DFT results

Task: estimate the SevenNet-0 (machine-learned potential) result for a Sb-on-Bi substitution (Sb(Bi)) (site 2 of 4) in Bi4GeS7 in Cm (1 in 12) (remark: doubtful: it includes the strain energy of another functional's geometry).
Answer: substitution energy E_sub 0.11 eV

Q: What does vdW-DF3-opt1 give for an As-on-N substitution (As(N)) in cubic antiperovskite copper palladium nitride (1 in 7) (remark: doubtful: it includes the strain energy of another functional's geometry)?
A: The substitution energy E_sub is 1.46 eV.

Q: What does DFT (PBEsol) give for a neutral N vacancy in Sr2PtAuN in P4/mmm (30-atom cell, from the pure elements)?
A: The E_f is 2.01 eV.

Task: estimate the HSE06 hybrid DFT result for a Lu-on-Sc substitution (Lu(Sc)) in AgScZn2 in Fm-3m (1 in 8) (remark: doubtful: it includes the strain energy of another functional's geometry).
Answer: substitution energy E_sub 0.17 eV